Formula & Case & Theory & Remark & Average static electronic dipole polarizability [Å³] \\
\hline
gaseous GeH2(NMe2) & name: (dimethylamido)dihydridogermanium & ωB97M-V without VV10//ωB97X-D3(BJ) & not checked against measurements & 11.3 \\
gaseous ZnMe2(NMe3) & name: dimethyl(trimethylamine)zinc & ωB97M-V without VV10//ωB97X-D3(BJ) & not checked against measurements & 15.2 \\
gaseous In(NH2)3 & name: triamidoindium & ωB97M-V without VV10//ωB97X-D3(BJ) & not checked against measurements & 9.55 \\
gaseous CrO2Br2 & name: dibromodioxochromium & ωB97M-V without VV10//ωB97X-D3(BJ) & not checked against measurements & 12.6 \\
gaseous RhMeCl & name: chloro(methyl)rhodium & ωB97M-V without VV10//ωB97X-D3(BJ) & not checked against measurements & 9.73 \\
gaseous CrF3 & name: chromium trifluoride & ωB97M-V without VV10//ωB97X-D3(BJ) & not checked against measurements & 4.38 \\
gaseous ClOF & name: fluorooxochlorine & ωB97M-V without VV10//ωB97X-D3(BJ) & not checked against measurements & 3.59 \\
gaseous TiCpCl & name: chloro(cyclopentadienyl)titanium & ωB97M-V without VV10//ωB97X-D3(BJ) & not checked against measurements & 14.6 \\
gaseous GeI3 & name: triiodogermyl radical & ωB97M-V without VV10//ωB97X-D3(BJ) & not checked against measurements & 21.8 \\
gaseous VO(OMe) & name: methoxooxovanadium & ωB97M-V without VV10//ωB97X-D3(BJ) & not checked against measurements & 7.77 \\
gaseous HfCp(NH2) & name: amido(cyclopentadienyl)hafnium & ωB97M-V without VV10//ωB97X-D3(BJ) & not checked against measurements; spin-contaminated & 18.3 \\
gaseous PbF3 & name: lead trifluoride & ωB97M-V without VV10//ωB97X-D3(BJ) & not checked against measurements & 6.50 \\